{"formula": "film of hexagonal Pd₂Si(112̄1) on rhombohedral GeTe(112̄0)", "xc": "r²SCAN+rVV10 with HSE06 band edges", "remark": "this method failed a lab check: a barrier's change between two metals on one substrate", "φBp [eV]": -0.13}